Calculated properties

crystal  symmetry  functional  DOS within ~0.4 eV of EF [states/eV per atom]
Zr2NiZn3  P63/mmc  SOGGA  0.875
Ti₂InN MAX phase  -  HSE06 hybrid DFT  0.354